Formula & Symmetry & System & Theory & Remark & Result \\
\hline
MgO & Fm-3m & Na on Mg's site next to Na on Mg's site, in its lowest form at each charge & HSEsol & not checked against measurements & relaxation volume (charge -1, Fermi level at the valence band top) 10.8 Å³; relaxation volume (charge -1, Fermi level at the conduction band bottom) 0.7 Å³ \\
β-Si3N4 & P63/m & Mg on Si's site next to Si on N's site, on the N site with 3 Si neighbours at a mean 1.73 Å, net spin 1 μB at charge 0 and 0 μB at charge -1, in a metastable form at charge 0 & HISS & it has rearranged away from the named sites; this method missed its lab check & transition level above valence band (0/-1) 3.97 eV; transition level below conduction band (0/-1) 2.65 eV \\
Ru & Fm-3m & constant hydrostatic P = 4 GPa, tension ∥ [100], other σ_ij relaxed, σ and ε referenced to the state under P alone & r²SCAN & past the first instability in r2SCAN & volume change (at 7.5% tensile strain) 3.0 %; volume change (at 10% tensile strain) 4.3 %; volume change (at 12.5% tensile strain) 5.5 %; volume change (at 15% tensile strain) 6.9 %; volume change (at 17.5% tensile strain) 8.2 %; volume change (at 20% tensile strain) 9.4 % \\
amorphous In-Ga oxide (In:Ga = 1:5) & - & O atom (bonded to 1 In and 2 Ga; 3.01 Å from the defect) (the lower in coupling of 2 such) at interstitial H (charge -1; as H on metal; nearest metals Ga at 1.5 Å, In at 2.5 Å, Ga at 2.8 Å, Ga at 2.9 Å and Ga at 3.2 Å) & LAK on r2SCAN geometries & such values missed their lab check; a learned potential made the glass; usually not the lowest form at this charge & quadrupole coupling C_Q of ¹⁷O 4.87 MHz \\